Computed values

[r²SCAN+rVV10] Tl2PbThSe4 (space group P2/m): nearest neighbours (Th–Se) = 2.88 Å, nearest neighbours (Pb–Se) = 3.06 Å, nearest neighbours (Tl–Se) = 3.23 Å
[r²SCAN] Pd12Zn3As (space group P4/mmm): unscreened plasma energy of free electrons = 3.87 eV, least unscreened plasma energy over polarisations = 3.15 eV, plasmonic quality −ε1/ε2 at 633 nm = 0.38, sunlight absorbed by an opaque piece = 34 %, daylight through a 10 nm film = 20 %, width of hyperbolic range = 0.00 eV